First-principles data

SiH2I2* → SiH2I* + I* step on Si-terminated CoSi2(111) at a PF3 precoverage of 1.8 nm⁻², 1.12 nm² cell / rev-vdW-DF2 (remark: not checked against measurements) / reaction energy (each species adsorbed separately): -1.10 eV
In-Ga-O in the amorphous phase (In:Ga at. ratio 1:5), O atom (bonded to 1 In and 2 Ga; 3.83 Å from the defect) at an O vacancy holding two H (charge 0; as two H on metals; the missing O was bonded to 3 Ga; nearest metals Ga at 2.0 Å, Ga at 2.1 Å, Ga at 2.5 Å, Ga at 3.4 Å and In at 3.5 Å) / r2SCAN (remark: such values missed their lab check; a learned potential made the glass) / quadrupole coupling C_Q of ¹⁷O: 4.86 MHz / field-gradient asymmetry η: 0.25
gaseous Si(nPr), name: propylsilicon / binary-encounter-Bethe (BEB) theory on G0W0 levels//ωB97X-D3(BJ) (remark: not checked against measurements) / electron energy at the peak of the ionization cross section: 63 eV
amorphous In-Ga-Zn oxide (In:Ga:Zn = 3:1:2), O atom (of a hydroxyl; neighbours In at 2.25 Å (which has 5 O), In at 2.27 Å (5 O), In at 2.51 Å (7 O); H at 0.979 Å; 0.98 Å from the defect) at interstitial H (charge +1; as a hydroxyl; nearest metals Zn at 2.5 Å, In at 2.5 Å, In at 2.8 Å, In at 2.9 Å and Ga at 2.9 Å) / LAK with a full core hole on r2SCAN geometries (remark: such values missed their lab check; a learned potential made the glass) / shift of the onset of the O K-edge absorption (relative to the same atom without the defect): 2.12 eV / shift of the centroid of the O K-edge absorption (relative to the same atom without the defect): 0.67 eV